Calculated properties

| crystal | system | method | remark | result |
|---|---|---|---|---|
| InP | point defect Nb_In | hybrid DFT (HSE06) | a charge may not be stable | maximum stable charge state 2 e |
| O-terminated TiN(111) with 1 ML O on the sites of the next N layer and H on 1/3 of the O atoms | reaction O-H* + MoCl5 → O-MoCl4* + HCl, simulation cell cross-section 0.93 nm² | r2SCAN+rVV10 | this method missed its lab check on barriers; the saddle may be that of another motion | energy of the transition state with respect to the separated reactants -1.33 eV |